DFT results

compound	symmetry	case	theory	remark	result
InCu4Ca	F-43m	-1.5% [001] uniaxial strain	HSE06	-	lowest Γ-point phonon frequency excluding acoustic modes (imaginary reported as negative) 98.95 1/cm
Ga4GeSb2Se	I-42m	-	r2SCAN	without LO-TO splitting	highest optical phonon frequency at Γ 265 1/cm